Computed values

The reaction O-H* + O-SiH2(NHtBu)* → (O)2SiH2* + tBuNH2 (later ligand exchange; following O-H* + SiH2(NHtBu)2 → O-SiH2(NHtBu)* + tBuNH2; the grafted Si is bonded to one O of the surface) on amorphous SiO2 with 4.1 OH per nm² (1.45 nm² cell) was studied in rev-vdW-DF2//r2SCAN+rVV10 (remark: r2SCAN+rVV10 missed its lab check on barriers; may be largely strain; one patch of a glass that a learned potential made), where its activation barrier (from the start of the path) equals 0.41 eV, its reverse barrier (from the adsorbed products) equals 0.34 eV and its overall barrier (largest rise from any state to a later one, desorption included) equals 0.69 eV.
Within r2SCAN+rVV10, the reaction H* + H* → H2(g) (recombinative desorption) at neighbouring atoms of two dimers in one row (Si-H and Si-H) on otherwise clean 2×1-reconstructed Si(001) under an in-plane strain of +3.0% (2.51 nm² surface cell) (remark: this method missed its lab check on barriers; a bare dimer is flat rather than buckled in some state; on this stretched face a flat dimer may be lower) is found to have an activation barrier of 2.27 eV and a reverse barrier (from the adsorbed products) of 0.22 eV.